First-principles data

DD-PBE0 on HSE06 geometries predicts that a Hf_Al-H_i pair in wurtzite aluminum nitride (space group P63mc) (charge +1, spin 1/2, about Cs symmetry, nucleus: N with 4 Al at 1.90 to 1.92 Å and 1 H at 2.05 Å, 2.05 Å from the atom with the most spin, mean of 2 alike) (remark: this charge is never the stable one) has an isotropic part of the nitrogen-14 hyperfine tensor of 13.2 MHz, a dipolar hyperfine coupling T of ¹⁴N (A∥ = A_iso + 2T) of 4.52 MHz, an e²Qq/h (¹⁴N) of 0.38 MHz and a Voronoi atomic spin population ρ of 0.082 electrons.